When bronze-phase TiO$_{2}$ (-0.5% uniaxial strain parallel to [010]) is calculated with DFT (r2SCAN), the largest O–ligand distance in the first coordination shell is 2.135 angstrom and the average Poisson strain is 0.161 %.
We ran DFT (r2SCAN) on orthorhombic Ta$_{2}$O$_{5}$ in #59 (-1% uniaxial strain parallel to [001]) and found that its largest O–ligand distance in the first coordination shell is 2.207 angstrom and its average Poisson strain is 0.173 %.
When LiO2Cl in Cmcm (at 1 GPa) is calculated with HSE06+D3, the largest O–ligand distance in the first coordination shell is 1.542 angstrom and the ΔV/V$_{0}$ is -4.716 %.
When orthorhombic TeO$_{2}$ in #43 is calculated with hybrid DFT (HSE06), the largest O–ligand distance in the first coordination shell is 2.113 angstrom.
When orthorhombic BaAl$_{2}$O$_{4}$ in #40 is calculated with DFT (r2SCAN), the largest O–ligand distance in the first coordination shell is 1.756 angstrom.
When orthorhombic Mg$_{2}$GeO$_{4}$ in #74 (external pressure of 16 GPa) is calculated with DFT (r2SCAN), the largest O–ligand distance in the first coordination shell is 1.999 angstrom and the ΔV/V$_{0}$ is -8.010 %.
We ran hybrid DFT (HSE06) on monoclinic CaAl$_{2}$O$_{4}$ in #11 (+1.6% (001) biaxial strain) and found that its largest O–ligand distance in the first coordination shell is 1.990 angstrom and its strain along the (001) plane normal is -0.734 %.
We ran DFT (r2SCAN) on MgZn3O4 in Cmmm (-1.2% uniaxial strain along [100]) and found that its largest O–ligand distance in the first coordination shell is 2.168 angstrom and its average Poisson strain is 0.362 %.